Q: What does DFT (LDA) give for a (110)-oriented surface of gallite (CuGaS2) (slab thickness = 5.7 Å)?
A: The CBM depth below vacuum is 4.52 eV.

Task: estimate the MACE-MPA-0 (machine-learned potential) result for TaNbP2 (Pc).
Answer: formation enthalpy -0.92 eV atom⁻¹

Q: What does MACE-MPA-0 (machine-learned potential) give for a neutral W vacancy (next to 2 Mo, 2 Ta and 4 W) in TaW5Mo2 (Pm) (32-atom cell, from the pure elements)?
A: The formation energy is 3.67 eV.

Task: estimate the DFT-PBEsol result for PbSiGe2 (R3m).
Answer: lattice parameter a 4.167 angstrom, lattice parameter c 20.79 angstrom, ρ_calc 6.066 g/cm³, avg. NN distance rNN 2.485 angstrom and smallest interatomic separation 2.393 angstrom

Q: What does DFT (LDA) give for a (110)-oriented surface of Mn3Al (Fm-3m) (slab thickness = 8.1 Å) (remark: not the ground state; doubtful)?
A: The E_vac − EF is 4.85 eV.

Q: What does DFT (LDA) give for an atomically thin sheet of CdI2-type HfS2 (layer count 3)?
A: The CBM depth below vacuum is 5.56 eV.

Task: estimate the DFT-PBEsol result for the (100) surface of monoclinic GaAlO3 (C2/m) (17.5 Å film).
Answer: ionisation energy 6.84 eV

Task: estimate the r2SCAN+SOC result for a (11-20)-oriented surface of CoNiGeSi3 (R3m) (slab thickness = 7.7 Å).
Answer: density of states N(E) averaged over approximately EF ± 0.2 eV 0.407 states/eV per atom

Q: What does DFT-PBE give for a neutral Li vacancy (site 2 of 2) in Li2TaNbO6 (R3) (40-atom cell)?
A: The average outward movement of the atoms coordinating the defect site is 0.106 angstrom and the largest host-atom relaxation distance is 0.133 angstrom.

Task: estimate the SevenNet-0 (machine-learned potential) result for BaTaO3 (Pm-3m).
Answer: longitudinal sound velocity vl (polycrystalline) 5.647 km/s, transverse sound velocity vt of the polycrystalline aggregate 3.020 km/s and θD from elastic constants 414.9 K

Task: estimate the DFT-PBE result for NiPd (R-3m).
Answer: net magnetic moment μ 0.53 μB/atom

Task: estimate the DFT (LDA) result for a (311) film of Pd (about 10 Å thick, with Cu for the outermost Pd).
Answer: density of states N(E) averaged over approximately EF ± 0.2 eV 1.660 states/eV per atom

Task: estimate the DFT-PBE result for W substituting for Ti in TiHfCN (P4/mmm) (1 in 8).
Answer: density of states N(E) averaged over approximately EF ± 0.4 eV 0.312 states/eV per atom

Task: estimate the DFT-PBEsol result for a thin (111)-oriented layer of NiSi2 (about 9 Å thick, with copper in place of the outermost silicon).
Answer: density of states N(E) averaged over approximately EF ± 0.2 eV 0.420 states/eV per atom

Q: What does DFT-PBE give for a (110)-oriented surface of CsCl-type YCu (slab thickness = 12.3 Å)?
A: The density of states N(E) averaged over approximately EF ± 0.2 eV is 0.797 states/eV per atom.

Task: estimate the PBE0@PBE result for a (11-20)-oriented surface of ZrSiC2 (R3m) (slab thickness = 9.9 Å).
Answer: calculated E_gap 2.15 eV

Q: What does MACE-MPA-0 (machine-learned potential) give for Lu4O3S3 (Pm)?
A: The B0 is 60 GPa.

Q: What does PET-OMat-S (machine-learned potential) give for the (11-20) surface of wurtzite GaSb (P63mc) (8.6 Å film)?
A: The surface formation energy is 0.40 J/m2.

Task: estimate the HSE06@PBE result for the (10-10) surface of 4H-SiC (P63mc) (8.0 Å film, hydrogen-capped).
Answer: calculated minimum direct energy gap 3.771 eV
When bulk SiC (3C, F-43m) is measured, the smallest direct gap is 6.0 eV (298 K).

Task: estimate the DFT-PBEsol result for a (0001)-oriented surface of hexagonal GeO2 (slab thickness = 5.7 Å).
Answer: CBM depth below vacuum 6.06 eV

Task: estimate the PET-OMat-S (machine-learned potential) result for Co8Si2VGe (Pm).
Answer: transverse sound velocity vt of the polycrystalline aggregate 3.425 km/s and θD from elastic constants 512.0 K

Q: What does DFT-PBEsol give for GaAlNP (Pmc21)?
A: The formation enthalpy is -0.60 eV atom⁻¹.

Q: What does DFT-PBE give for the (111) surface of L12 ScAl3 (Pm-3m) (11.8 Å film)?
A: The E_vac − EF is 4.54 eV.

Task: estimate the DFT-PBEsol result for a neutral nitrogen vacancy (V_N) in GaAlNAs (R3m) (cell size N_atoms = 28).
Answer: density of states N(E) averaged over approximately EF ± 0.4 eV 0.155 states/eV per atom